| Crystal | Symmetry | Functional | Mixing energy relative to Ba2CdAs2 and Ba2CdP2 in the Ibam structure [meV/atom] |
|---|---|---|---|
| Ba4Cd2AsP3 | #8 | r2SCAN meta-GGA | 1.328 |